Computed values

Sr2Sc4As3O2 [I4/mmm] / DFT (r2SCAN) / unscreened plasma energy of free electrons: 2.51 eV / least unscreened plasma energy over polarisations: 0.87 eV / lowest plasmon: 15.04 eV / sunlight absorbed by an opaque piece: 67 % / daylight through a 10 nm film: 69 % / width of hyperbolic range: 0.00 eV
La6As2TeS3 [No. 12] / r2SCAN+rVV10 / unscreened plasma energy of free electrons: 3.24 eV / least unscreened plasma energy over polarisations: 2.95 eV / lowest plasmon: 1.67 eV / width of clear window above plasmon: 0.00 eV / sunlight absorbed by an opaque piece: 55 % / daylight through a 10 nm film: 71 %
LaSc2Co [No. 123] / DFT (r2SCAN) / unscreened plasma energy of free electrons: 4.26 eV / least unscreened plasma energy over polarisations: 2.41 eV / lowest plasmon: 12.06 eV / plasmonic quality −ε1/ε2 at 633 nm: 0.17 / sunlight absorbed by an opaque piece: 40 % / daylight through a 10 nm film: 23 %
TaNbCrRu [No. 216] / DFT (r2SCAN) / unscreened plasma energy of free electrons: 3.94 eV / lowest plasmon: 10.82 eV / plasmonic quality −ε1/ε2 at 633 nm: 0.07 / sunlight absorbed by an opaque piece: 37 % / daylight through a 10 nm film: 10 % / mean interband ε2 from 800 to 2500 nm: 41